DFT results

Q: What does PBEsol give for the band of the Si-O stretch of O bonded to Hf and Si (mixed with the skeletal bend at Si bonded to three C and O; bend of OH bonded to two Hf; one mode per cell) at the reacting site after the step O-H* + SiMe3Cl → O-SiMe3* + HCl on hydroxylated monoclinic HfO2(-111), with 2.3 terminal OH and 2.3 bridging OH per nm² (1.3 nm² cell) (remark: not checked against measurements; the product may have lower forms; rough, from few k-points)?
A: The integrated IR absorption intensity per cell, summed over both in-plane polarisations is 18 km/mol.

Task: estimate the r²SCAN+rVV10 result for the band of the twist of BH2 bonded to Ge and Si (mixed with the wag of H bonded to B and Si; one mode per cell) at the reacting site after the step B2H6(g) → BH3* + BH3(g) (at the two atoms of one dimer (bare Si and bare Ge)) on Si(001)-(2×1):H surface (termination intact outside the sites involved) (2.4 nm² surface cell) (remark: not checked against measurements; this method's intensities are noisy on Si and Ge, and weak ones by twofold or more; the product may have lower forms).
Answer: infrared intensity I⊥ (per cell, field perpendicular to the surface plane) 0.0 km/mol

Task: estimate the rev-vdW-DF2 result for the band of the Si-O stretch of OH bonded to Si (mixed with the motion of the slab's own bonds; the lower in wavenumber of 2 such; 2 modes per cell) at the reacting site before the step O-H* + O-HfCl3* → (O)2HfCl2* + HCl (earlier: HfCl4 binds at O-H and loses Cl as HCl) on a-SiO2 (4.1 OH/nm²) (1.5 nm² surface cell) (remark: not checked against measurements; one small patch, and a learned potential made the glass).
Answer: infrared intensity I⊥ (per cell, field perpendicular to the surface plane) 54 km/mol

Q: What does PBEsol give for the band of the antisymmetric deformation of CH3 bonded to N (mixed with the antisymmetric deformation of CH3 bonded to Si; 4 modes per cell) at the reacting site after the step O-H* + SiMe2(NMe2)2 → O-SiMe2(NMe2)* + HNMe2 on hydroxylated α-Al2O3(0001) surface with 15.3 bridging OH groups per nm² (1.4 nm² surface cell) (remark: not checked against measurements; the product may have lower forms)?
A: The infrared intensity I⊥ (per cell, field perpendicular to the surface plane) is 15 km/mol.